Computed values

Compound; Theory; Result
{Lu9Y3}[Al8](Al12)O48 (dopant: Ce); DFT-PBEsol; host lattice constant 11.873 Å
{Y9Sr3}[Al6Mg2](Si5Al4Ga3)O48:Ce; DFT-PBEsol; host lattice constant 12.099 Å
{Lu12}[Al7Sc1](Ga8Al4)O48 (dopant: Ce); DFT-PBEsol; host lattice constant 11.969 Å
{Ca10Y2}[Ga6Mg2](Si12)O48:Ce; DFT-PBEsol; host lattice constant 12.002 Å
{Ca10Lu1Y1}[Al3Sc3Mg2](Si12)O48:Ce; VASP (PBE); "host lattice constant 12.152 Å; luminescence photon energy ħω_em 2.416 eV; phonon-induced line width at 300 K 218 meV"
{Ca10Y2}[Al3Sc3Mg2](Si12)O48 (dopant: Ce); DFT-PBEsol; host lattice constant 12.039 Å
{Ca9Lu2Y1}[Mg3Sc3Al2](Si12)O48:Ce; DFT-PBEsol; host lattice constant 12.032 Å